Computed values

At the r2SCAN level, Ni7Co (R-3m, No. 166) shows a volume of 10.7 Å³/atom.
At the PBEsol level, CsNa2AgO2 (I4/mmm) (remark: without LO-TO splitting) shows a top optical phonon of 511 cm-1.
At the LDA level, MnGaAl2 (I4/mmm) shows an energy of formation of -0.14 eV/atom.
At the HSE06+BSE level, C5H8S3 (C2/c, No. 15) shows a binding energy of the lowest direct exciton of 2.341 eV and an energy of the lowest bright exciton of 2.609 eV.